Simulation summary

When Sr-site Ca (12-fold site) in n = 2 Ruddlesden–Popper Ti2Sr3O7 (1 in 12) is calculated with DFT (PBEsol), the lattice constant a is 3.881 Å, the lattice constant c is 20.20 Å, the mean distance from the doped site to its 12 nearest neighbours is 2.726 Å and the change in volume per atom is -0.427 %.